DFT results

Crystal & Symmetry & System & Functional & Density of states within about 0.2 eV of the Fermi energy [states/eV per atom] \\
\hline
Br2 Lu2 Pb1 & R3̄m & lattice fixed to that of Lu₂PbCl₂ & r2SCAN+rVV10 & 0.144 \\
Al2 La1 Pt1 Zn1 & I4mm & - & HSEsol+SOC & 0.461 \\